Calculated properties

LAK on r2SCAN geometries run on Tl-substituted Ge (Fd-3m, dopant site fraction 3.12%, dopant density 1.4×10²¹ cm⁻³), neutral dopants arranged periodically, fixed undoped r2SCAN cell, without spin-orbit interaction, E_c evaluated at L (remark: not checked against measurements) finished: rms hole–defect scattering matrix element of the dopant multiplied by supercell volume Ω, for q = 0.78 Å⁻¹ at 0.40 eV from the valence band maximum = 160 eV Å³
HSE06 on r2SCAN+rVV10 geometries run on 2H-WS2 (P63/mmc) with Ta on 4.17% of the W sites (7.7×10²⁰ cm⁻³), bulk layered crystal, periodic array of neutral dopants, at the undoped r2SCAN+rVV10 lattice, no spin-orbit coupling (remark: not checked against measurements) finished: rms hole–defect scattering matrix element of the dopant multiplied by supercell volume Ω, for q = 0.66 Å⁻¹ at 0.67 eV from the valence band maximum = 96 eV Å³
DFT (r2SCAN) run on P6_3mc GaN with a substitutional Zn_Ga concentration of 9.2×10²⁰ cm⁻³ (2.08% of Ga sites), periodic dopants in the neutral charge state, lattice vectors of the r2SCAN-relaxed undoped host, spin-orbit effects omitted (remark: not checked against measurements) finished: rms hole–defect scattering matrix element of the dopant multiplied by supercell volume Ω, for q = 0.61 Å⁻¹ at 0.17 eV from the valence band maximum = 57 eV Å³
HSE06 on r2SCAN geometries run on Si3Ge (P-4m2) with Al on 2.08% of the Si sites (7.5×10²⁰ cm⁻³), ordered alloy, periodic array of neutral dopants, site beside 2 Si and 2 Ge, at the undoped r2SCAN lattice, site symmetry mm2, no spin-orbit coupling (remark: not checked against measurements; another form is close in energy, and other methods may prefer it) finished: rms hole–defect scattering matrix element of the dopant multiplied by supercell volume Ω, for q = 0.57 Å⁻¹ at 0.32 eV from the valence band maximum = 86 eV Å³